## amorphous As39Ge6Te55
r2SCAN+rVV10 results
remark: a learned potential made the glass; this method failed its lab check; its conductivities tend to be low
thermal conductivity (Allen-Feldman, 300 K): 0.130 W/(m K)
Dth at 300 K: 0.105 mm²/s

## amorphous Sb27Ga17Te50Se6
r2SCAN+rVV10 results
remark: a learned potential made the glass; this method failed its lab check; its conductivities tend to be low
thermal conductivity (Allen-Feldman, 300 K): 0.149 W/(m K)
Dth at 300 K: 0.124 mm²/s